Computed values

amorphous InGaZnO4, H atom (neighbours Ga at 1.61 Å (which has 3 O), Zn at 1.83 Å (3 O); nearest O at 2.61 and 2.66 Å) at an O vacancy holding one H (charge +1; as H on metal; the missing O was bonded to 2 Ga and 2 Zn; nearest metals Zn at 1.7 Å, Ga at 1.7 Å, Ga at 2.3 Å, Zn at 2.6 Å and Zn at 3.6 Å) by LAK on r²SCAN geometries (remark: such values missed their lab check, which had only other elements; a learned potential made the glass) → quadrupolar coupling C_Q(²H) 0.079 MHz, EFG asymmetry parameter η 0.24